Q: What does HSE06 ΔSCF on r2SCAN+rVV10 geometries give for a C atom (in a molecule with no bond to the surface; bonded to H and 2 C; one of 5 alike) of intact adsorbed PhSH on amorphous SiO$_2$ with a surface OH density of 4.1 nm⁻² (at a coverage of 0.69/nm²) (remark: not checked against measurements; one small patch, and a learned potential made the glass; the surface is metastable, as it has a lower form)?
A: The core-level C 1s binding-energy shift (relative to C bonded to H and 2 C in gaseous PhSH, 1.39 and 1.39 Å from its heavy neighbours) is -0.76 eV.

Q: What does r2SCAN ΔSCF on r2SCAN+rVV10 geometries give for a C atom (bonded to 3 H and N; C-N 1.44 Å; one of 4 alike) of intact adsorbed Sn(NMe2)4 on clean Ru(0001) (at a coverage of 0.99/nm²) (remark: not checked against measurements; partly dissociated, with a bond stretched by over 18%; at best metastable, as a reacted form is lower)?
A: The C 1s binding energy shift with respect to C bound to 3 H and one N in gas-phase TDMASn after adding the work function of the adsorbate-free surface is -1.16 eV, the initial-state ΔBE of C 1s (reference: C bonded to 3 H and N in Sn(NMe2)4 vapor, work function of the adsorbate-free surface added) is 0.87 eV and the final-state (screening) part of the C 1s shift (relative to C bonded to 3 H and N in gaseous Sn(NMe2)4, after adding the adsorbate-free surface's work function) is -2.03 eV.

Q: What does r2SCAN ΔSCF on r2SCAN+rVV10 geometries give for a C atom (in C4H12HfN2; bonded to 3 H and N; one of 4 alike) of the adsorbed product of the step O-H* + O-Hf(NMe2)3* → (O)2Hf(NMe2)2* + HNMe2 (earlier: Hf(NMe2)4 binds at O-H and loses NMe2 as HNMe2) on hydroxylated monoclinic HfO2(-111), with 2.3 terminal OH and 2.3 bridging OH per nm² (coverage 0.76 per nm²) (remark: not checked against measurements; the product may have lower forms)?
A: The C 1s BE shift from C attached to 3 H and one N in TDMAHf vapor is -0.53 eV, the initial-state contribution to the C 1s core-level shift relative to C bonded to 3 H and N in gas-phase Hf(NMe2)4 is 0.29 eV and the part of the C 1s core-level shift arising from screening of the core hole, referenced to C bonded to 3 H and N in tetrakis(dimethylamino)hafnium vapor is -0.82 eV.

Q: What does PBEsol ΔSCF on r2SCAN+rVV10 geometries give for a C atom (in C4H12NSi; bonded to 3 H and C; one of 2 alike) of reacted SiH3(NEt2) (split into C4H12NSi (on Al and O) and H (on Al)) on clean α-Al$_2$O$_3$(0001) (at a coverage of 0.73/nm²) (remark: not checked against measurements; other products may be lower)?
A: The core-level C 1s binding-energy shift (relative to C bonded to 3 H and C in gaseous SiH3(NEt2)) is -0.51 eV.

Task: estimate the r2SCAN ΔSCF on r2SCAN+rVV10 geometries result for a C atom (in C10H24MoN3; bonded to 3 H and C; one of 6 alike) of reacted Mo(NtBu)2(NMe2)2 (split into C10H24MoN3 (on Mo) and C2H6N (on Mo)) on clean Mo(110) (at a coverage of 0.65/nm²) (remark: not checked against measurements; other products may be lower).
Answer: core-level C 1s binding-energy shift (relative to C bonded to 3 H and C in gaseous Mo(NtBu)2(NMe2)2, after adding the adsorbate-free surface's work function) -0.41 eV, initial-state part of the C 1s shift (relative to C bonded to 3 H and C in gaseous Mo(NtBu)2(NMe2)2, after adding the adsorbate-free surface's work function) 1.82 eV and final-state (screening) part of the C 1s shift (relative to C bonded to 3 H and C in gaseous Mo(NtBu)2(NMe2)2, after adding the adsorbate-free surface's work function) -2.23 eV